Computed values

- Si(100)-(2×1), with one Cl on each dimer atom, one impact of a neutral 50 eV Ar atom, incident along the normal, on a line that passes 0.51 Å from Cl 1.9 Å above the top and 0.27 Å from Si at the top, slab at 0 K: PBEsol on r2SCAN geometries (remark: not checked against measurements; one trajectory, not a mean) ΔE from the pre-impact slab and free projectile to the relaxed slab and everything that left it, at rest 5.38 eV